According to DFT (PBEsol), La4Ti3O12 (space group R-3) (-3% biaxial strain in the (11-20) plane, other dimensions held) has an effective mass of electrons of 1.17 mₑ.